Simulation summary

| crystal | case | functional | remark | energy of the non-flat (heaped or upright) geometry referenced to the flat-lying geometry [eV] |
|---|---|---|---|---|
| Al_2 adsorbed on TMS-functionalized α-cristobalite SiO2(101) (2.4 O-TMS and 2.4 OH groups per nm²) | before reaction with the surface | DFT-PBEsol | the same calculation in r2SCAN+rVV10 missed its lab check; may include a change of the surface itself; an atom lies within the surface; the flat form isn't level | -0.20 |